Within SOGGA, a (110)-oriented film of La5AgZn4 intermetallic (approximately 8 Å thick, with Li on the outermost Ag sites) is found to have a density of states within about 0.2 eV of the Fermi level of 1.030 states/eV per atom.

Within hybrid DFT (HSE06), a (0001) film of Ni2AgIn2 (about 10 Å thick (on the ordered crystal's own axes)) is found to have a density of states within about 0.2 eV of the Fermi level of 0.413 states/eV per atom.

Within DFT (LDA), Zn_As in Ba2Au2SnAs (barium gold tin arsenide) in P-6m2, No. 187 (1 of 4 replaced) is found to have a density of states within about 0.4 eV of the Fermi level of 0.500 states/eV per atom.

Neutral V_Hf (site 3 of 4) in Hf4SnSe9Te in Cm, No. 8 (30-atom host supercell, chemical potentials taken from the elemental phases) was studied in PET-OMat-S+D3(BJ) (machine-learned potential) (remark: doubtful: the cell, or its vacuum, may be too small for this result), where its defect formation energy equals 5.88 eV.